Calculated properties

Task: estimate the rev-vdW-DF2 result for Pt6Te3Se (space group R3).
Answer: formation energy -0.14 eV per atom

Task: estimate the SevenNet-0 (machine-learned potential) result for Cs2SnCl3Br (space group I4mm).
Answer: formation energy -1.65 eV per atom

Q: What does PBEsol give for CaAl2Bi2 (space group R-3m)?
A: The formation energy is -0.22 eV per atom.

Task: estimate the r2SCAN result for WTiO4 (space group Imm2).
Answer: formation energy -2.45 eV per atom

Task: estimate the HSE06 result for VGaF3 (space group Pm-3m).
Answer: formation energy -2.52 eV per atom

Task: estimate the PBEsol result for BaThF6 (space group Fm-3m).
Answer: formation energy -3.98 eV per atom

Task: estimate the LDA result for MgCoGa (space group I4mm).
Answer: formation energy -0.17 eV per atom

Q: What does r2SCAN give for BaAgGa3 (space group I-4m2)?
A: The formation energy is -0.42 eV per atom.

Q: What does PET-MAD-S 1.6 (machine-learned potential) give for Cu2ZnGeSe2Te2 (space group Fmm2)?
A: The formation energy is -0.32 eV per atom.

Q: What does PBEsol give for Li3ErBi2 (space group P-3m1)?
A: The formation energy is -0.71 eV per atom.

Experimentally, LuH2 (Fm-3m) has a formation enthalpy of -49.5 kcal/mol (from dissociation pressures).
Q: What does PBEsol give for fluorite-type LuH2 (space group Fm-3m)?
A: The formation energy is -0.75 eV per atom.

Task: estimate the HSE06 result for In2STe2 (space group Imm2).
Answer: formation energy -0.49 eV per atom

Task: estimate the AM05 result for MnFeZnAl3 (space group I4/mmm) (remark: doubtful: it includes the strain energy of another functional's geometry).
Answer: formation energy -0.19 eV per atom

Q: What does r2SCAN give for Zn9AlGa2 (space group P-1)?
A: The formation energy is 0.05 eV per atom.

Task: estimate the r2SCAN result for Mg2ScGe (space group P4/mmm).
Answer: formation energy -0.39 eV per atom

Task: estimate the RPA@r2SCAN result for TaWMoAs3 (space group R3).
Answer: formation energy -0.27 eV per atom

Q: What does r2SCAN give for Y2RuNi3 (space group R-3m)?
A: The formation energy is -0.35 eV per atom.

Task: estimate the HSE06 result for PdZn2 (space group Fm-3m).
Answer: formation energy -0.32 eV per atom

Task: estimate the MACE-MPA-0 (machine-learned potential) result for SrHOI (space group P63mc).
Answer: formation energy -2.01 eV per atom

Task: estimate the optB88-vdW result for TaNb3W2Zn2 (space group I4mm) (remark: doubtful: it includes the strain energy of another functional's geometry).
Answer: formation energy -0.01 eV per atom

Q: What does r2SCAN give for HgCd4SeTe4 (space group R3m)?
A: The formation energy is -0.52 eV per atom.

Q: What does r2SCAN give for Pd2InAl (space group P63/mmc)?
A: The formation energy is -0.69 eV per atom.

Q: What does PET-OMAD-S (machine-learned potential) give for GaAl2Sb3 (space group C2221)?
A: The formation energy is -0.12 eV per atom.

Q: What does LDA give for GaAlPSb (space group P2221)?
A: The formation energy is -0.28 eV per atom.

Q: What does PBEsol give for Zn2CdSe3 (space group I212121)?
A: The formation energy is -0.50 eV per atom.

Task: estimate the r2SCAN+D3(BJ)-ATM result for ScAl4P3Se3 (space group Pmm2).
Answer: formation energy -0.89 eV per atom

Q: What does PBEsol give for W5MoAl2 (space group P-4m2)?
A: The formation energy is -0.10 eV per atom.

Q: What does MS1 give for Ag8TeF6 (space group R-3) (remark: doubtful: it includes the strain energy of another functional's geometry)?
A: The formation energy is -0.77 eV per atom.

Q: What does vdW-DF-C09 give for Sc3Se2S2 (space group C2/m) (remark: doubtful: it includes the strain energy of another functional's geometry)?
A: The formation energy is -2.08 eV per atom.

Task: estimate the r2SCAN+D3(BJ)+SOC result for In3Ga2P2As3 (space group C2).
Answer: formation energy -0.40 eV per atom

Task: estimate the r2SCAN+rVV10 result for Nb6Mo4CoRu (space group I4/mmm).
Answer: formation energy -0.15 eV per atom

Task: estimate the PBEsol result for Hf2SiB6 (space group P6/mmm).
Answer: formation energy -0.44 eV per atom